Computed values

According to HSE06, Cs2SnPbSe6 [P1, no. 1] (remark: doubtful: it relaxed to a cell whose proportions differ from the given one's by over 8%) has an alloy formation enthalpy from the P-1 parent compounds CsSnSe3 and CsPbSe3 of 24.12 meV per atom.